First-principles data

ordered Ba0.125Sr0.875Si2 (Pm, monoclinic) by PBEsol → harmonic mean of the directional hole effective masses 0.340 m_0, VRH shear modulus G 22.97 GPa, modulus of elasticity (Hill average) 57.34 GPa, maximum phonon frequency at Γ (simulation cell) 488.4 cm^-1, mixing enthalpy with respect to Pnma BaSi2 and Pnma SrSi2 10.58 meV per atom, Poisson's ratio νH in the Hill approximation 0.248
rock salt PbSe (Fm-3m, cubic), [001], [110] shear strain component = +5.4% by MN12-SX → calculated Eg^dir 1.087 eV; vs measured: unstrained PbSe (rocksalt, Fm-3m): smallest direct gap 0.29 eV (300 K)
Mg4CsPAs2 (P4/mmm, tetragonal), +2% biaxial strain parallel to (100) by vdW-DF3-opt1 → mean atomic volume 26.4 Å³/atom
Al3Ga2In2P7 (R3m, rhombohedral) by OFR2 (remark: doubtful: it includes the strain energy of another functional's geometry) → formation energy from the elements -0.48 eV atom⁻¹
LaTiNi2 (Amm2) by GAM → mean magnitude of the group velocity on the Fermi surface 1.750 10⁵ m/s
SnBaTeO6 (P-6c2, hexagonal) by r2SCAN → formation energy from the elements -1.96 eV atom⁻¹
TaLiO3 (C2/m, monoclinic) by PBEsol → calculated Eg^dir 3.669 eV; vs measured: TaLiO3 (R3c): smallest direct gap 4.9 eV (298 K)
SnMn (P213, cubic) by HISS → calculated electronic band gap 0.00 eV
BeCd2S3 (I-4m2) by LDA → calculated Eg^dir 1.585 eV
LaLuPS (R3m) by PET-OMAD-S (machine-learned potential) → K0 81 GPa
ordered Sn0.5Ge0.5Te1.75Se0.25 (P1, triclinic) by HISS (remark: doubtful: it relaxed to a cell whose proportions differ from the given one's by over 8%) → electron effective mass m* 0.17 m_0
CuNiNb (I4mm, tetragonal) by MACE-MPA-0 (machine-learned potential) (remark: doubtful: the cell is unstable against strain in DFT) → elastic tensor component C11 161.1 GPa, elastic tensor component C12 176.9 GPa, elastic tensor component C13 164.0 GPa, elastic tensor component C33 269.7 GPa, elastic tensor component C44 95.08 GPa
V2NbSi2 (P4/mbm) by r2SCAN+SOC → N(E) within ~0.2 eV of EF 0.748 states/eV per atom
CuDyP2 (I-4m2, tetragonal) by r2SCAN → mean atomic volume 17.7 Å³/atom
ordered ZnS0.6Te0.4 (Imm2, orthorhombic) by PET-OMat-S (machine-learned potential) → K0 53 GPa
Ta3Nb5Pt2 (Amm2) by r2SCAN → D_calc 13.33 g/cm³, mean NN distance 2.776 Å, a-axis lattice constant 3.531 Å, b 4.382 Å, length of lattice vector c 22.50 Å, average distance between Ta and its 14 nearest neighbours 3.047 Å